Compound & Space group & System & Theory & Remark & Result \\
\hline
PdTeO3 & C2/m & - & r2SCAN+rVV10 & - & E$_{exfol}$ 30.9 meV Å⁻²; exfoliation energy 72 meV/atom; monolayer ionization energy 3.73 eV; monolayer EA 3.64 eV \\
MgO$_{20}$Ti$_{11}$ & #8 & (010) facet, terminated by Ti$_{2}$O$_{2}$ over 2 O, from the bulk band edges & DFT-HSE06 & - & electron affinity (EA) 1.22 eV \\
Ga$_{2}$S$_{2}$Te & #109 & $\mathrm{V_{Te}}$ & DD-RSH-CAM & further charges may be stable & (2+/0) defect level above the top of the valence band 0.58 eV; (2+/0) defect level below the bottom of the conduction band 2.91 eV; (0/-) defect level above the top of the valence band 2.15 eV; (0/-) defect level below the bottom of the conduction band 1.33 eV; (-/2-) defect level above the top of the valence band 2.44 eV; (-/2-) defect level below the bottom of the conduction band 1.04 eV \\
Ba-I & - & $\mathrm{V_{Ba}}^{×}$, Ba-rich limit & DFT-r2SCAN & - & formation enthalpy 1.11 eV \\